PBEsol predicts that In3Al3P4As2 (Cm) has an average volume per atom of 23.6 A^3/atom.

HSE06 gives a 2D sheet of chromium silicon telluride (R-3) (2 layers thick) an ionization energy of 5.35 eV.

PBEsol predicts that Si7C (P-43m) has an average DOS within approximately ±0.4 eV of the Fermi level of 0.098 states/eV per atom, a highest zone-center phonon frequency of the computed cell of 601.7 1/cm and a ΔE_mix vs. Fd-3m C and Fd-3m Si of 166.5 meV per atom.

PBEsol predicts that a 2D sheet of germanium monoselenide has a lattice parameter along the a axis of 3.941 Å, a b lattice parameter of 4.081 Å and a height difference Δz between the highest and lowest atoms of 2.629 Å.

PBEsol gives the (11-20) surface of TaSiC2 (P3m1) (8.0 Å film) an E_surf of 2.08 J/m².

MACE-MPA-0 (machine-learned potential) predicts that aluminum arsenide has an incompressibility of 86 GPa. Experiment gives AlAs (F-43m) a bulk modulus of 74 GPa (zincblende).

PBE predicts that the neutral V_Zr defect in TaZrC2 (P4/mmm) (32-atom supercell, referenced to the pure elements) has an E_form of 6.53 eV.

PBE+D3 gives the Ba_K defect in CaKCO3F (P-6m2) (substituted fraction x = 1/4) (remark: doubtful: it includes the strain energy of another functional's geometry) a substitution energy of 1.00 eV.

PBEsol predicts that the (100) surface plane of Cu5Pd (C2/m) (d_slab = 6.3 Å) has a work function of 5.00 eV.

optB86b-vdW predicts that Mg4Sn2SiGeN8 (P1) (remark: doubtful: it includes the strain energy of another functional's geometry) has a Mg2SnGeN4–Mg2SnSiN4 mixing energy (Pc endmembers as reference) of -0.412 meV per atom.

revPBE+D3(BJ) gives InAgRb2Cl6 double perovskite an average volume per atom of 28.6 A^3/atom.

PBEsol predicts that Cd2SrPSb (P3m1) has a lattice parameter along the a axis of 4.510 Å, a lattice constant c of 7.483 Å, a calculated density of 5.861 g/cm³, a nearest-neighbor distance averaged over all atoms of 2.814 Å and a shortest interatomic distance of 2.716 Å.

PET-OMat-S (machine-learned potential) gives the (100) surface plane of Cu2TiHfGe2 (I4mm) (d_slab = 3.7 Å) an E_surf of 1.80 J/m².

PBE gives gallium antimonide (remark: doubtful) a calculated density of 5.300 g/cm³. In experiments on it, the density is 5.619 g/cm³ (single crystal, 293 K).

rVV10 gives a 2D sheet of 1T-TiSSe (3 layers thick) a density of states at the Fermi level of 0.224 states/eV per atom.

PBEsol+D3(BJ) predicts that the neutral Ga_P defect in gallium(III) phosphide (32 atoms/cell) (remark: doubtful: the moment doesn't fit the electron count, so bands are partly filled on this k-mesh) has a total spin moment per cell of 0.888 Bohr magnetons and a maximum spin magnetic moment on a single atom of 0.107 Bohr magnetons.

r²SCAN gives the Au_Ag defect (site 2 of 5) in Sn2CuAg5 (Pm) (20% Au-doped, at a (001) biaxial strain of +0.8% (ordered structure's axes)) an average DOS within approximately ±0.4 eV of the Fermi level of 0.263 states/eV per atom.

PBEsol predicts that the neutral V_N defect (site 5 of 6) in Al3InSc2N6 (Amm2) (24-atom supercell, referenced to the pure elements) (remark: doubtful: it includes the strain energy of another functional's geometry) has an E_form of 3.31 eV.

PBEsol gives the As_Sb defect (next to 6 Cr) in NiCr3Sb4 (P-3m1) (6.25% As doping) a lattice parameter along the a axis of 3.908 Å, a lattice constant c of 11.13 Å, an average distance from the impurity site to the 6 nearest atoms of 2.512 Å and a ΔV/V (per-atom volumes) of -1.692 %.

PBE gives the (100) surface of In2SeS (Pmn21) (8.2 Å film) an ionization energy of 5.72 eV.

PBEsol gives the neutral O_i defect in corundum (aluminum oxide) (oxygen-rich, 40 atoms/cell) an E_form of 3.58 eV.

PBE gives Sn3C5 (P-43m) an average DOS within approximately ±0.4 eV of the Fermi level of 0.181 states/eV per atom.

PBEsol gives the (010) surface plane of osmium diselenide (Pnnm) (d_slab = 11.9 Å) an electron affinity (EA) of 4.90 eV.

PET-MAD-S 1.6 (machine-learned potential) gives BeGeAs2 (R3m) (remark: without LO-TO splitting) a top zone-centre optical mode of 525 1/cm.